Simulation summary

[harmonic transition-state theory on optB88-vdW//rev-vdW-DF2] the reaction CH3CH(CH3)OH* → CH3CH(CH2)OH* + H* on Ir(111) precovered with 7.8 Cl per nm², 1.03 nm² cell (remark: the same calculation in rev-vdW-DF2 missed its lab check on clean surfaces' barriers; the layer rearranges into a higher form than its reference, and a lower one may exist; the search may have missed a lower arrangement of the layer; may be too fast, as any rise to the separated fragments isn't counted): log10 of the forward rate constant in s⁻¹ at 200 °C = 1.2, log10 of the forward rate constant in s⁻¹ at 300 °C = 3.1, log10 of the forward rate constant in s⁻¹ at 400 °C = 4.5, log10 of the probability of reaction per impinging gas molecule at 300 °C, provided the layer does not block it = -9.4
[r²SCAN+rVV10] α-cristobalite SiO2(101) with 4.9 single silanols per nm², reaction O-H* + ScCp3 → O-Sc(C5H5)2* + CpH (first ligand exchange), 1.63 nm² cell: zero-point energy correction to the activation barrier from the adsorbed state = -0.11 eV, change in zero-point energy from the separated reactants to the transition state = -0.15 eV, zero-point contribution to the reaction energy, with reactants and products each at infinite separation = -0.05 eV
[harmonic transition-state theory on optB88-vdW//rev-vdW-DF2] reaction Ru(EtCp)* + O* → Ru(cyclo[C(CHCH3)CHCHCHCH])* + OH* on Ru(0001) (remark: the same calculation in rev-vdW-DF2 missed its lab check on barriers; an adsorbate's ring lies on the surface, and has nearly left its metal; the barrier may be too low, as DFT didn't follow the whole path): common logarithm of the rate constant of the back reaction in s⁻¹ per site, at 300 °C and unit coverages = 7.5
[TASK on r²SCAN geometries] InN (P63mc) with Si on 2.78% of the In sites (8.9×10²⁰ cm⁻³), periodic array of neutral dopants, at the undoped r2SCAN lattice, no spin-orbit coupling (remark: the same calculation in HSE06 missed its lab check): calculated doping-induced band gap change between the host-like band edges = -0.037 eV
[ωB97M-V/SMD//B3LYP-D4] aqueous Si-Si bond oxidation by H2O2 with added NH3 in the SiH2F-SiH3 cluster used to model silicon, 3 further explicit waters, etchant at 1 mol/L, its parts already together, multistep oxidation (remark: this method missed its lab check; the change with temperature is unreliable): effective activation Gibbs energy at 80 °C (maximum rise above the lowest preceding minimum, reactants included) = 42.5 kJ mol⁻¹, log10 of the pseudo-first-order Eyring rate constant per bond in s⁻¹ at 80 °C and 1 mol/L preassociated etchant = 6.6
[PBEsol] platinum (Pt) (space group Fm-3m, No. 225), ledge along [011] on the (100)-oriented surface, unreconstructed, one layer high, from the vicinal (3 -1 1) surface with terraces 4.2 Å wide, for the Pt atom with 7 neighbours within 3.32 Å: displacement u_⊥ from the bulk lattice site (normal to the vicinal plane, positive outwards) = -0.17 angstrom, average bond length change relative to bulk = -2.5 %, ε_d − E_F (occupied states only) = -2.66 eV
[HSE06] wurtzite AlN (space group P63mc), Ge on Al's site next to Zn on Al's site, charge -1, spin 1/2, about C1 symmetry, nucleus: N with 3 Al at 1.87 to 1.89 Å and 1 Ge at 2.00 Å, 2.0 Å from the atom with the most spin (remark: this charge is never the stable one): integrated p spin density inside the atomic PAW sphere = 0.070 electrons
[PBE0-D3(BJ)//ωB97X-D3(BJ)] protonolysis reaction SiF(OCH3)3(g) + HF(g) → SiF2(OCH3)2(g) + CH3OH(g) (remark: the same calculation in ωB97M-V missed its lab check on activation energies): ΔH‡ (298 K, singlet path, vs. separated reactants) = 45.5 kJ mol⁻¹
[HSE06] monoclinic gallium sesquioxide, N_O-Ge_Ga, in its lowest form at each charge (remark: the supercell may bias an open shell's anisotropy; its two charges lie on unlike sites or axes; not checked against measurements): (+1/0) charge transition level above the VBM at -1.5% hydrostatic volume change = 1.770 eV, (+1/0) charge transition level above the VBM at +1.5% hydrostatic volume change = 1.772 eV, (+1/0) charge transition level above the VBM at -2% biaxial strain in the (001) plane = 1.727 eV, (+1/0) charge transition level above the VBM at +2% biaxial strain in the (001) plane = 1.740 eV, (+1/0) charge transition level above the VBM at -1% strain under uniaxial stress along [100] = 1.781 eV, (+1/0) charge transition level above the VBM at +1% strain under uniaxial stress along [100] = 1.760 eV
[HSE06 on r²SCAN geometries] F-43m SiGe with [Zn_Ge] = 1.5×10²¹ cm⁻³ (6.25% of Ge sites), ordered alloy, periodic array of neutral dopants, at the undoped r2SCAN lattice, no spin-orbit coupling (remark: not checked against measurements): Fermi level position below the VBM in a rigid-band model of the undoped host with the same number of holes = 0.672 eV, DOS(E_F) of the pristine host under equivalent rigid-band hole doping = 7.6e+21 per eV per cm³
[ωB97X-D3(BJ)] pre-reaction complex of the gas-phase protolysis ScBr3 + PH3 → Sc(PH2)Br2 + HBr, singlet: r(H–Br) for the bond made in the reaction = 4.03 angstrom, H-Br Mayer bond order (bond formed by the reaction) = 0.00
[rev-vdW-DF2] InGaZnO4 (amorphous, surface OH: 6.9 nm⁻²), band of the antisymmetric N-C stretch of CH3 bonded to N (mixed with the rock of CH3 bonded to N; one mode per cell) at the reacting site before the step O-H* + O-SiMe2(NMe2)* → (O)2SiMe2* + HNMe2 (earlier: SiMe2(NMe2)2 binds at O-H and loses NMe2 as HNMe2), 1.2 nm² cell (remark: such values missed their lab check in r2SCAN+rVV10; one small patch, and a learned potential made the glass): band position (harmonic approximation) = 1129 cm⁻¹